Calculated properties

Ga2ZnCa3 (P4/mmm) was studied in r²SCAN, where its N_3d(E_F) of Ca in states/(eV·Ca atom) equals 0.40, its N_3d(E_F) of Zn in states/(eV·Zn atom) equals 0.005, its N_4s(E_F) of Ga in states/(eV·Ga atom) equals 0.035 and its N_4p(E_F) of Ga in states/(eV·Ga atom) equals 0.59.

Within r²SCAN, La3BC2Br2 (Pnma) is found to have a N_5d(E_F) of La in states/(eV·La atom) of 0.29, a N_4f(E_F) of La in states/(eV·La atom) of 0.045, a N_2p(E_F) of B in states/(eV·B atom) of 0.096, a N_2p(E_F) of C in states/(eV·C atom) of 0.042 and a N_4p(E_F) of Br in states/(eV·Br atom) of 0.013.

Within r²SCAN, SrCaPtAu (F-43m) is found to have a N_4d(E_F) of Sr in states/(eV·Sr atom) of 0.78, a N_3d(E_F) of Ca in states/(eV·Ca atom) of 0.48, a N_5d(E_F) of Pt in states/(eV·Pt atom) of 0.12 and a N_5d(E_F) of Au in states/(eV·Au atom) of 0.035.

HfZr2Fe2Pd2As4 (Pm) was studied in r²SCAN, where its N_5d(E_F) of Hf in states/(eV·Hf atom) equals 0.22, its N_4d(E_F) of Zr in states/(eV·Zr atom) equals 0.28, its N_3d(E_F) of Fe in states/(eV·Fe atom) equals 0.27, its N_4d(E_F) of Pd in states/(eV·Pd atom) equals 0.083, its N_4s(E_F) of As in states/(eV·As atom) equals 0.004 and its N_4p(E_F) of As in states/(eV·As atom) equals 0.066.

Pt12NbSc3 (P4/mmm) was studied in r²SCAN, where its N_3d(E_F) of Sc in states/(eV·Sc atom) equals 0.10, its N_4d(E_F) of Nb in states/(eV·Nb atom) equals 0.22 and its N_5d(E_F) of Pt in states/(eV·Pt atom) equals 0.51.

Zr4InSn (P4/mcc) was studied in r²SCAN, where its N_4d(E_F) of Zr in states/(eV·Zr atom) equals 0.83, its N_5s(E_F) of In in states/(eV·In atom) equals 0.013, its N_5p(E_F) of In in states/(eV·In atom) equals 0.34, its N_5s(E_F) of Sn in states/(eV·Sn atom) equals 0.008 and its N_5p(E_F) of Sn in states/(eV·Sn atom) equals 0.14.

Within r²SCAN+U, CoSrO3 (R-3m) is found to have a N_4d(E_F) of Sr in states/(eV·Sr atom) of 0.008, a N_3d(E_F) of Co in states/(eV·Co atom) of 0.29 and a N_2p(E_F) of O in states/(eV·O atom) of 0.29.

Sr2YSe3 (P-3m1) was studied in r²SCAN+rVV10, where its N_4d(E_F) of Sr in states/(eV·Sr atom) equals 0.20, its N_4d(E_F) of Y in states/(eV·Y atom) equals 0.88 and its N_4p(E_F) of Se in states/(eV·Se atom) equals 0.038.